Calculated properties

Cd₃Zn₂S₂Se₃ (Cm) was studied in GGA-PBE, where its calculated lowest direct band-gap energy E_dir equals 0.826 eV.
Within GGA-PBE, the neutral strontium vacancy (VSr) in B1 SrO (32-atom supercell) is found to have an average outward displacement of the defect's nearest neighbors of 0.198 Å and a maximum displacement of a host atom from its unrelaxed position of 0.198 Å.
Si substituting for P in Pd3P2S8 (P-3m1) (1 in 4) was studied in DFT-LDA (remark: doubtful: it includes the strain energy of another functional's geometry), where its substitution energy equals -0.19 eV.
Se substituting for Br in Cd2Cl3Br (P3m1) (1 in 4) was studied in r²SCANh+D4, where its calculated largest energy gap near the Fermi level equals 2.697 eV and its calculated highest occupied to lowest unoccupied eigenvalue gap equals 0.000 eV.